{"formula": "bare Ru(0001)", "case": "bis(ethylcyclopentadienyl)ruthenium adsorbed on a full inhibitor layer of iodoethane (bound by EtI → C2H4* + I* + ½ H2; 2.5 per nm²), less one molecule per cell,, 1.57 nm² cell, gas at 10 Pa", "xc": "transition-state theory on r2SCAN+rVV10", "remark": "not checked against measurements; with estimated vibrations", "log10 θ_mol,eq (fractional, non-reactive) at 250 °C": 0.0}
{"formula": "methylated amorphous SiO2 (a model of SiOCH), with 2.8 Si-CH3 and 1.4 OH per nm²", "case": "C6H6 adsorbed, 1.45 nm² cell, gas at 10 Pa", "xc": "transition-state theory on r2SCAN+rVV10", "remark": "not checked against measurements; one patch of a glass that a learned potential made; the slab may have a lower form", "log10 θ_mol,eq (fractional, non-reactive) at 250 °C": -6.2}
{"formula": "Mo(110) (clean surface)", "case": "bis(acetylacetonato)dioxomolybdenum adsorbed on a full inhibitor layer of (dimethylamino)trimethylsilane (bound by SiMe3(NMe2) → SiC5H14N* + ½ H2; 2.0 per nm²), less one molecule per cell,, supercell area 1.54 nm², p_gas = 10 Pa", "xc": "transition-state theory on rev-vdW-DF2//r2SCAN+rVV10", "remark": "not checked against measurements; its electronic state is in doubt; with estimated vibrations", "log10 θ_mol,eq (fractional, non-reactive) at 250 °C": 0.0}
{"formula": "a-HfO2 slab with 6.7 surface OH per nm²", "case": "tetrakis(dimethylamido)hafnium adsorbed on a full inhibitor layer of methoxytrimethylsilane (bound by SiMe3(OMe) + H* → SiC3H9* + CH4O; 2.5 per nm²), supercell area 1.19 nm², p_gas = 10 Pa", "xc": "transition-state theory on ωB97M-V//r2SCAN+rVV10", "remark": "not checked against measurements; one patch of a glass that a learned potential made; with estimated vibrations", "log10 θ_mol,eq (fractional, non-reactive) at 250 °C": -6.0}